Calculated properties

Task: estimate the PET-OMat-S (machine-learned potential) result for BaLa₂Se₃ (space group P-3m1).
Answer: bulk modulus 53 GPa

Task: estimate the DFT (PBEsol) result for HfTi₂SiC₄ (space group P3m1) (ε_biax = +1.6% in the (0001) plane) (remark: doubtful).
Answer: mean electronic relative permittivity 18.21 and long-wavelength refractive index (mean over directions) 4.267